crystal & space group & system & theory & remark & result \\
\hline
orthorhombic copper germanide & - & uniaxial strain ε = -2% along [100] & r²SCAN & - & near-Fermi-level density of states (DOS, window half-width ≈ 0.2 eV) 0.265 states/eV per atom; energy relative to the unstrained structure 2.653 meV atom⁻¹; axial stress under uniaxial loading (tensile positive) -3.106 GPa \\
Nb5 Ni1 Pt1 Ti1 & Pmm2, no. 25 & +1.5% (100) biaxial strain, out-of-plane dimension fixed & r²SCAN & - & near-Fermi-level density of states (DOS, window half-width ≈ 0.2 eV) 0.790 states/eV per atom; energy relative to the unstrained structure 10.70 meV atom⁻¹; avg. in-plane stress (+ = tension) 6.648 GPa \\
Au1 F5 Pb1 & P-1, no. 2 & - & SevenNet-0 (machine-learned potential) & doubtful: it relaxed to a cell whose proportions differ from the given one's by over 8% & E_f -1.62 eV/atom \\
C9H8ClNO3 & P-1, no. 2 & under 1.5 GPa & r2SCAN+D3(BJ) & doubtful: the cell isn't fully relaxed & calculated VBM–CBM gap 3.12 eV \\
Hf1 Pd8 & I4/mmm, no. 139 & - & PET-OMat-S (machine-learned potential) & - & lowest zone-center optical phonon frequency (negative if imaginary) 102.0 cm⁻¹ \\
Al6N5As & R3 & - & r²SCAN & - & B0 169 GPa \\
Ag1 Ga1 Mn2 Se4 & I-42m, no. 121 & in the AgZn2GaSe4 lattice & PBEsol & - & near-Fermi-level density of states (DOS, window half-width ≈ 0.2 eV) 0.105 states/eV per atom; spin polarization near the Fermi level -1.14 %; maximum local spin moment 4.205 μ_B \\
SrNiPdSi & P63mc & - & PBEsol & - & near-Fermi-level density of states (DOS, window half-width ≈ 0.2 eV) 0.551 states/eV per atom; relative energy E_rel (reference: R3m structure) -1.24 meV atom⁻¹ \\
C5 Ge1 Si4 Sn2 & Pmm2, no. 25 & under 15 GPa & HISS & - & atomic volume 12.3 Å³ per atom \\
Ta3Pt4Cu & Pmmm & - & MACE-MPA-0 (machine-learned potential) & without LO-TO splitting & highest-frequency Γ mode without LO–TO splitting 164 cm⁻¹ \\
Cr1 Lu1 Rh6 & P4/mmm, no. 123 & - & MS0 & - & atomic volume 14.3 Å³ per atom \\
BaAgCu2 & R-3m & - & HISS & - & lowest zone-center optical phonon frequency (negative if imaginary) 46.26 cm⁻¹ \\
Ag2 Cl6 K1 P1 & R3, no. 146 & - & HSE06 & - & calculated Eg^dir 4.044 eV \\
C2H4N4 & P2_1/c, no. 14 & under 0.5 GPa & CHGNet 0.3.0+D3(BJ) (machine-learned potential) & - & lowest zone-center optical phonon frequency (negative if imaginary) 38.45 cm⁻¹ \\
Pt3 W1 & P6_3/mmc, no. 194 & - & WC & doubtful: it includes the strain energy of another functional's geometry & E_f -0.24 eV/atom \\
ordered Cd0.125Hg0.875Te & C2/m, no. 12 & - & PBEsol & - & near-Fermi-level density of states (DOS, window half-width ≈ 0.4 eV) 0.496 states/eV per atom \\
La4GeAsTe2 & P2/m & -1% biaxial strain in the (010) plane & PBEsol & - & near-Fermi-level density of states (DOS, window half-width ≈ 0.2 eV) 0.331 states/eV per atom; energy relative to the unstrained structure 2.346 meV atom⁻¹; avg. in-plane stress (+ = tension) -1.223 GPa \\
Fe1 Ir3 & Pm-3m, no. 221 & uniaxial strain ε = +0.8% along [001] & PBEsol+SOC & - & calculated VBM–CBM gap 0.00 eV \\
Bi1 Ga1 O3 & P4mm, no. 99 & - & rev-vdW-DF2 & - & atomic volume 13.1 Å³ per atom \\
As1 Ca1 Ga1 O1 & P6_3mc, no. 186 & shear strain of +2.25% between the [0001] and [1-100] directions & LDA & - & hole eff. mass (directional harmonic avg.) 0.194 m₀ \\
N4 Nb1 Ti1 V2 & P4/mmm, no. 123 & +2% (110) biaxial strain, out-of-plane dimension fixed & PBEsol & - & calculated VBM–CBM gap 0.00 eV \\
Ga4 Hf1 Mn2 & Immm, no. 71 & - & SevenNet-0 (machine-learned potential) & without LO-TO splitting & highest-frequency Γ mode without LO–TO splitting 251 cm⁻¹ \\
C10H12N2 & P2_1/c, no. 14 & under 0.5 GPa & PBEsol+D3(BJ) & - & calculated Eg^dir 3.965 eV \\
KTlO & C2/m & -0.8% uniaxial strain along [100] & GLLB-SC & - & calculated VBM–CBM gap 2.91 eV \\